Computed values

Q: What does r2SCAN+rVV10 give for TaNbNi4Al6 in I4/mmm?
A: The density of states within about 0.4 eV of the Fermi level is 0.403 states/eV per atom.

Q: What does LDA (VWN) give for SnGaMn in I4mm (+0.5% biaxial strain in the (001) plane)?
A: The density of states within about 0.4 eV of the Fermi level is 0.741 states/eV per atom and the largest spin moment on one atom is 3.149 μB.

Q: What does DFT (PBEsol) give for Ca3SeSi2C in Cmmm?
A: The density of states within about 0.4 eV of the Fermi level is 0.261 states/eV per atom and the highest zone-centre vibration of the computed cell is 1035 cm⁻¹.

Q: What does DFT (r2SCAN) give for Co<sub>2</sub>TiZrSi<sub>2</sub> in Imma?
A: The density of states within about 0.4 eV of the Fermi level is 0.639 states/eV per atom, the highest zone-centre vibration of the computed cell is 436.0 cm⁻¹ and the energy of mixing from ZrCoSi and TiCoSi in the P4/nmm structure is 24.63 meV/atom.